DFT results

With r2SCAN meta-GGA, we obtain for CrMnFeAl (R3m, rhombohedral) a heat of formation of -0.01 eV/atom.

With r2SCAN meta-GGA, we obtain for Ba6PdAg5 (Cmmm, orthorhombic) a heat of formation of -0.28 eV/atom.

Calculations on LiNiP4O12 (Cc, monoclinic) with r2SCAN+U yield a heat of formation of -2.20 eV/atom.

Calculations on ZrRhCuGa (F-43m, cubic) with r2SCAN meta-GGA yield a heat of formation of -0.57 eV/atom.

Calculations on Y2RuIn (P4/mmm, tetragonal) with r2SCAN meta-GGA yield a heat of formation of -0.52 eV/atom.

With r2SCAN meta-GGA, we obtain for PdSi3P4 (I-42m) a heat of formation of -0.25 eV/atom.

Calculations on TaVNi (Imma, orthorhombic) with r2SCAN meta-GGA yield a heat of formation of -0.18 eV/atom.

Calculations on CsNbBr6 (C2/c, monoclinic) with r2SCAN+rVV10 yield a heat of formation of -1.33 eV/atom.

Calculations on Sr4Pb3SnTe8 (R-3m, rhombohedral) with r2SCAN+rVV10 yield a heat of formation of -1.20 eV/atom.

With r2SCAN meta-GGA, we obtain for Au5Zn6Ga (Cmmm, orthorhombic) a heat of formation of -0.15 eV/atom.

With r2SCAN+U+rVV10, we obtain for BaPb2MnCl8 (P2/m, monoclinic) a heat of formation of -1.75 eV/atom.

Calculations on Tm2S3 (Pnma) with r2SCAN meta-GGA yield a heat of formation of -2.38 eV/atom.

Calculations on Na3PaCl7 (Cm, monoclinic) with r2SCAN+rVV10 yield a heat of formation of -2.18 eV/atom.

Calculations on Tl3DyAc2Te6 (C2/m, monoclinic) with r2SCAN+rVV10 yield a heat of formation of -1.29 eV/atom.

Calculations on Ba2Al2Si3 (C2/m) with r2SCAN meta-GGA yield a heat of formation of -0.36 eV/atom.

With r2SCAN meta-GGA, we obtain for Rb3NpF6 (C2, monoclinic) a heat of formation of -3.38 eV/atom.

Calculations on Cs2LiLaF6 (Fm-3m, cubic) with r2SCAN meta-GGA yield a heat of formation of -3.54 eV/atom.

With r2SCAN+U, we obtain for Rb3Co2F9 (C2, monoclinic) a heat of formation of -2.58 eV/atom.

Calculations on Rb3Pu2HfS6 (C2/m) with r2SCAN+rVV10 yield a heat of formation of -1.86 eV/atom.

Calculations on KBaCo2Br8 (P-1) with r2SCAN+U+rVV10 yield a heat of formation of -1.23 eV/atom.

With r2SCAN+U, we obtain for Ca2CrWO6 (P-1, triclinic) a heat of formation of -2.77 eV/atom.

Calculations on Cs3KSb2O5 (Cm, monoclinic) with r2SCAN+rVV10 yield a heat of formation of -1.69 eV/atom.

Calculations on TiMnRhGa (I-4m2, tetragonal) with r2SCAN meta-GGA yield a heat of formation of -0.59 eV/atom.

With r2SCAN+U, we obtain for Tl3TiF6 (Immm, orthorhombic) a heat of formation of -2.63 eV/atom.